Crystal & System & Functional & Remark & Local moment on the Re atom (charge +1, in its PAW sphere) [μB] & Local moment on the Re atom (charge 0, in its PAW sphere) [μB] \\
\hline
cubic perovskite STO & Re on the Ti site & DFT-r2SCAN & the spin is unsure & 1.40 & 2.06 \\